Within GGA-PBE, BaPdSe (P63/mmc) is found to have a total magnetic moment per atom of 0.00 μB per atom.
TlCuS (Pnma) was studied in HSE, where its theoretical lowest direct bandgap equals 1.01 eV.
weberite-type Na2O7Te2 (start: HSE06) was studied in G0W0@HSE06 (with r²SCAN's spin-orbit coupling added), where its minimum direct G0W0 band gap with spin-orbit coupling (HSE06 starting point) equals 4.01 eV and its minimum direct gap minus fundamental gap (G0W0 on HSE06, with spin-orbit coupling) equals 0.02 eV.
Within r²SCAN, LiMnN2 (Pna21) is found to have an average volume per atom of 10.7 Å³/atom.